Simulation summary

AlCoIrTi (F-43m), Ru incorporated on the Ir sublattice (Ru_Ir), substituted fraction x = 1/8 by DFT-PBEsol -> DOS near E_F (about ±0.4 eV) 0.484 states/eV per atom, spin polarisation near the Fermi level 44.62 %, net spin magnetization integrated over the cell 6.976 μ_B, largest on-site spin moment 0.884 μ_B